surface-hydroxylated m-ZrO₂(-111) (4.5 OH_br/nm²), surface Zr atom (bonded to 6 O, and to F of the adsorbate; 1.5 Å below the adsorbate-free surface's top heavy atom) beside reacted XeF2 (split into Xe (with no bond to the surface) and 2 × F (on Zr)), at a coverage of 0.75/nm²; r2SCAN ΔSCF on r2SCAN+rVV10 geometries (remark: its lab check passed, but had no case like this; other products may be lower; less sure for a transition metal in a compound); core-level Zr 3d5/2 binding-energy shift (relative to the substrate's own line) -0.13 eV; initial-state part of the Zr 3d5/2 shift (relative to the substrate's own line) -0.35 eV; final-state (screening) part of the Zr 3d5/2 shift (relative to the substrate's own line) 0.22 eV